DFT results

Task: estimate the PBE0 result for Li on Zn's site next to N on O's site in InGaZnO4 (P2/m) (an ordered alloy).
Answer: (-/3+) transition level above the valence band 1.65 eV and (2-/-) double acceptor level above the valence band 3.26 eV

Q: What does HSE give for an yttrium-on-strontium substitution in tetragonal SrCu2O4 (I4_1/a, no. 88) (remark: further charges may be stable)?
A: The (0/+) donor level above the valence band is 1.60 eV and the (0/+) donor level below the conduction band is 0.71 eV.

Q: What does r²SCAN give for a (1 0 2)-oriented monoclinic HfZrO4 surface (P2_1, no. 4) (terminated by ZrO over HfO, from the bulk band edges)?
A: The ionization energy is 6.9 eV.

Q: What does r²SCAN give for the fluorine-lanthanum pair (F_O–La_Hf) in tetragonal HfSiO4 (I4_1/amd, no. 141)?
A: The binding energy of the complex (isolated defects minus complex) for F_O[+] + La_Hf[0] -> (F_O-La_Hf)[+] is 0.41 eV and the binding energy of the complex (isolated defects minus complex) for F_O[+] + La_Hf[-] -> (F_O-La_Hf)[0] is 0.66 eV.